Calculations on an ordered alloy formed by replacing 1 out of every 16 Ge atoms with S in germanium (Ge) in Fd-3m (neutral Ge15S cell of symmetry F-43m, in shear on (111) along [11-2], other stresses relaxed) with DFT-PBEsol (remark: not checked against measurements; earlier instabilities weren't tested) yield a Δτ_ideal/τ_ideal(pure host) of -32.1 %.